Calculated properties

Zr₄RhAs [I422]; r2SCAN+rVV10; E_compound − E_competing phases: 47 meV atom⁻¹; electronic density of states at the Fermi level N(EF): 0.72 per eV per atom
SmHfN₂ [R3̄m]; r²SCAN; formation energy per atom: -1.89 eV atom⁻¹
KNaSn2Br6 [R3]; at 0 K, r2SCAN+rVV10; largest clamped electro-optic coefficient: 78.93 pm/V; largest product of refractive index cubed and clamped Pockels coefficient: 665.5 pm/V; maximum clamped electro-optic figure of merit n³r/ε (ε along the field): 28.36 pm/V
Ba₂Pd₄Sb₂S [P3̄m1], wavelength: 633, thickness: 10; GGA-PBEsol; smallest eigenvalue of the plasma frequency tensor: 0.50 eV; reflectance R at λ = 633 nm: 46 %; plasmonic figure of merit −ε′/ε″ at 633 nm: 0.21; CIE L*: 67; a*: 6; CIE 1976 colour parameter b*: 10